Simulation summary

CCSD(T)//ωB97X-D3(BJ) predicts that the gas-phase dipolar dissociation e⁻ + SiH2(OH2) → SiH2⁻ + H2O⁺ + e⁻ (remark: not checked against measurements) has a thermodynamic energy threshold E_thr at 0 K of 12.00 eV.